Simulation summary

With LAK on r²SCAN geometries, we obtain for an O atom (bonded to 2 In and 2 Zn; 3.04 Å from the defect) at an O vacancy holding two H (charge 0; as two H on metals; the missing O was bonded to 2 Ga and 1 Zn; nearest metals Ga at 1.7 Å, Ga at 1.9 Å, Zn at 3.4 Å, In at 3.9 Å and Ga at 4.1 Å) in amorphous InGaZnO4 with a low mass density of 5.24 g cm⁻³ (remark: such values missed their lab check; a learned potential made the glass) a nuclear quadrupole coupling constant C_Q of ¹⁷O of 3.45 MHz.
Calculations on an O atom (bonded to 1 In and 2 Ga at 1.82 to 2.11 Å) in amorphous In-Ga oxide (In:Ga = 1:1) (defect-free, quenched sample 1) with HSE06 on r²SCAN geometries (remark: such values missed their lab check; a learned potential made the glass) yield a nuclear quadrupole coupling constant C_Q of ¹⁷O of 6.51 MHz.